Formula	Space group	Method	Bulk modulus [GPa]
Nb4Ni	C2/m, no. 12	DFT-PBEsol	184